Calculated properties

Q: What does r2SCAN+rVV10 give for clean GaAs(110) with adsorbed NF3 (associative (non-dissociative) adsorption at 0.74 nm⁻²) (remark: this method missed its lab check; at best metastable, as a reacted form is lower in r2SCAN+rVV10)?
A: The adsorption energy (negative if bound) is -0.24 eV.

Task: estimate the r2SCAN+rVV10 result for Hf(NMe2)4 adsorbed on fluorinated wurtzite ZnO(0001), with 5.6 bridging F per nm² (associative (non-dissociative) adsorption at 0.92 nm⁻²) (remark: not checked against measurements; the gap nearly closes, so it's sensitive to the cell and method; the slab has an unscreened polarization field; a bond of the surface opens).
Answer: adsorption energy (negative if bound) -3.97 eV

Task: estimate the rev-vdW-DF2 result for CH3 adsorbed on Br-precovered Mo(321) with 6.3 Br atoms per nm² (A = 1.11 nm²) (remark: this method missed its lab check on clean surfaces).
Answer: adsorption energy (negative if bound) -2.17 eV and change in adsorption energy from the clean surface (positive if weaker) 0.64 eV

Q: What does optB88-vdW//rev-vdW-DF2 give for SiHCl3 adsorbed on Ru/Si-terminated CsCl-type RuSi(110) precovered with 2.1 tmm per nm² (0.97 nm² cell, tmm: trimethylenemethane) (remark: the same calculation in rev-vdW-DF2 missed its lab check on clean surfaces; it may split as it lands)?
A: The adsorption energy (negative if bound) is -0.61 eV.

Q: What does vdW-DF2 give for CO adsorbed on bare ZrN(100) (coverage 0.73 per nm², intact) (remark: the same calculation in r2SCAN+rVV10 missed its lab check)?
A: The adsorption energy (negative if bound) is -0.90 eV.

Q: What does r2SCAN+rVV10 give for HfCp(NMe2)3 adsorbed on θ-TaN(0001), with a full layer of NH in the places of the next N (associative (non-dissociative) adsorption at 1.12 nm⁻²) (remark: not checked against measurements; an idealized termination)?
A: The adsorption energy (negative if bound) is -0.98 eV.

Q: What does rev-vdW-DF2 give for atomic iodine on the aluminum/rhodium-terminated RhAl(110) surface precovered with chlorine at 6.9 atoms/nm² (A = 1.01 nm²) (remark: this method missed its lab check on clean surfaces)?
A: The adsorption energy (negative if bound) is -2.42 eV and the change in adsorption energy from the clean surface (positive if weaker) is 0.71 eV.

Q: What does optB88-vdW//rev-vdW-DF2 give for AlH(CH3)2* on Al-terminated θ-CuAl2(001) with 2.2 hfac/nm² (1.83 nm² cell, hfac: hexafluoroacetylacetonate) (remark: the same calculation in rev-vdW-DF2 missed its lab check on clean surfaces; the layer rearranges into a lower form than its reference; the search may have missed a lower arrangement of the layer)?
A: The adsorption energy (negative if bound) is -1.55 eV.

Q: What does RPBE//rev-vdW-DF2 give for CH3 coadsorbed with a pre-existing acetylacetonate adlayer (2.5 acac per nm²) on an Al/Sc-terminated Al3Sc(111) slab (2.03 nm² cell, acac: acetylacetonate) (remark: the same calculation in rev-vdW-DF2 missed its lab check on clean surfaces)?
A: The adsorption energy (negative if bound) is -1.32 eV.

Task: estimate the optB88-vdW//rev-vdW-DF2 result for NbBr5 on N(CH3)2-covered, Si-terminated NbSi2(10-12) (N(CH3)2 coverage 3.3 nm⁻²) (A = 1.53 nm²) (remark: the same calculation in rev-vdW-DF2 missed its lab check on clean surfaces; the layer rearranges into a higher form than its reference, and a lower one may exist; it may split as it lands; the search may have missed a lower arrangement of the layer).
Answer: adsorption energy (negative if bound) -1.58 eV

Q: What does RPBE//rev-vdW-DF2 give for Ni(CO)4 adsorbed at 4.8 I nm⁻² precoverage on the Ni-terminated δ-Ni2Si(100) surface (axes b<a<c) (A = 1.05 nm²) (remark: the same calculation in rev-vdW-DF2 missed its lab check on clean surfaces; the layer rearranges into a higher form than its reference, and a lower one may exist; it may split as it lands)?
A: The adsorption energy (negative if bound) is 0.33 eV.

Q: What does optB88-vdW//rev-vdW-DF2 give for Rh(MeCp)(chd) adsorbed on Rh(211) precovered with 1.7 (MeCp) per nm² (1.78 nm² cell, chd: 1,3-cyclohexadiene) (remark: the same calculation in rev-vdW-DF2 missed its lab check on clean surfaces; an adsorbed state may be short-lived; the layer has a lower arrangement that the search missed)?
A: The adsorption energy (negative if bound) is -2.73 eV.